DFT results

clean (110) face of GeO$_2$ in the tetragonal rutile structure, etch step *Ge + *OH + HCl(g) → *Ge-Cl + H2O(g) (HCl turning OH into H2O; once the site has reacted with 1 HCl), 1.07 nm² surface cell; HSE06-D3(BJ)//r2SCAN+rVV10 (remark: not checked against measurements; a better way to the gas may need less; sensitive to the slab's thickness); E$_{des}$ of the gaseous product 2.07 eV
hydroxylated α-cristobalite SiO$_2$(101) with 4.9 single silanols per nm², reaction O-H* + Cr(acac)3 → O-Cr(acac)2* + Hacac (first ligand exchange), 1.63 nm² surface cell; r2SCAN+rVV10 (remark: not checked against measurements); desorption energy of the volatile product 1.47 eV
H-covered InN(000-1), reaction In(CH3)3(g) + H* → In(CH3)2* + CH4(g) (exchange with a surface group; the molecule's C atom bonds to the surface group's H atom, and the rest of the molecule stays on the surface) at a surface N atom, H on three top atoms in four, 1.30 nm² cell; rev-vdW-DF2//r2SCAN+rVV10 (remark: not checked against measurements; includes a rearrangement after desorption); desorption energy of the volatile product -0.23 eV
β-Si$_3$N$_4$(0001) with surface group densities of 6.0 nm⁻² for NH$_2$ and 6.0 nm⁻² for NH, etch step (*N)2(*NH)SiCl + H2O(g) → (*N)2(*NH)Si(OH) + HCl(g) (H2O replacing Cl), 1.50 nm² surface cell; RPBE//r2SCAN+rVV10 (remark: not checked against measurements; a better way to the gas may need less); E$_{des}$ of the gaseous product -0.19 eV
clean InP(110), etch step *PH2 + *PH → *P + PH3(g) (PH3 forming from PH2 and a neighbouring PH; once the site has reacted with 3 HF), 1.47 nm² surface cell; RPBE//r2SCAN+rVV10 (remark: not checked against measurements; a better way to the gas may need less; the reference surface relaxed to a lower form); energy to desorb the gaseous product 0.51 eV
Si(111), with one OH on each top Si atom, reaction O-H* + AlMe3 → O-AlMe2* + CH4 (first ligand exchange), 1.15 nm² cell; r2SCAN+rVV10 (remark: not checked against measurements; includes a rearrangement after desorption); energy of desorption of the volatile reaction product -0.23 eV
Si0.5Ge0.5(100)-(2×1), with one H on each dimer atom, etch step (*Ge)2(*SiH)Ge• + SF4(g) → (*Ge)2(*SiH)GeF + SF3(g) (the dangling bond taking F from SF4), 1.22 nm² cell; HSE06-D3(BJ)//r2SCAN+rVV10 (remark: not checked against measurements; a structure isn't fully relaxed; its electronic state is in doubt; one random arrangement of the alloy); E$_{des}$ of the gaseous product 0.18 eV
bare α-Al2O3(1-102), etch step *OH + *OH → *O + H2O(g) (H2O forming from OH and a neighbouring OH; once the site has reacted with 2 HBr), 1.22 nm² cell; HSE06-D3(BJ)//r2SCAN+rVV10 (remark: not checked against measurements; includes a rearrangement after desorption); E$_{des}$ of the gaseous product 1.42 eV
Nb(110) with 7.3 F per nm² on its terrace, etch step *NbOF + *F → NbOF2(g) (the Nb is an adatom, and takes F from the terrace), 1.23 nm² cell; RPBE//r2SCAN+rVV10 (remark: not checked against measurements; the open-shell product is less sure); energy to desorb the gaseous product 2.70 eV
Ru(10-10) with 1.1 F per nm² on its terrace, etch step *RuO3 + *F → RuO3F(g) (the Ru is an adatom, and takes F from the terrace), 0.92 nm² cell; RPBE//r2SCAN+rVV10 (remark: not checked against measurements; its electronic state is in doubt; r2SCAN+rVV10's magnetism here may be an artefact; the open-shell product is less sure); energy to desorb the gaseous product 5.23 eV